Simulation summary

Nb2WS4Se2 (space group Cm, #8), freestanding sheet, layer count 1 / r2SCAN+D3(BJ) (remark: doubtful) / work function φ 6.1 eV
AuCuSn3 (space group P-1), (110) surface, 7.6 Å film / r²SCAN / work function φ 4.2 eV
(101)-oriented TaPt4 surface (space group I4/m, #87), 13.3-Å-thick slab / LDA / work function φ 5.4 eV
BaAgSb (space group I41md), (100) surface, 7.1 Å film / GAM / work function φ 3.3 eV
Au3In5Sn, (010) film, about 14 Å thick ({110} on the underlying cubic axes) / BEEF-vdW / work function φ 4.3 eV
IrZn8, (100)-oriented slab, approx. thickness: 8 Å, orientation: {110} (parent cubic basis) / PBEsol / work function φ 4.0 eV
(110)-oriented Ta2CN surface (space group Cmc21, #36), 8.2-Å-thick slab / HSE06 / work function φ 2.9 eV
(11-20)-oriented Co2Cu3Al2 surface (space group R3m, #160), 3.9-Å-thick slab / r²SCAN / work function φ 4.5 eV
Ta2Nb2CN3 (space group P-3m1), (11-20) surface, 7.7 Å film / HSE06 / work function φ 4.0 eV
(100)-oriented SrRh2Zn2 surface (space group I4/mmm, #139), 4.3-Å-thick slab / r2SCAN+D3(BJ)-ATM / work function φ 3.3 eV
(101)-oriented BaMg surface (space group P4/mmm, #123), 12.1-Å-thick slab / rMS-RPBEl / work function φ 2.3 eV
(100)-oriented SrMgHfPt2 surface (space group I-4m2, #119), 4.3-Å-thick slab / HISS+SOC / work function φ 3.0 eV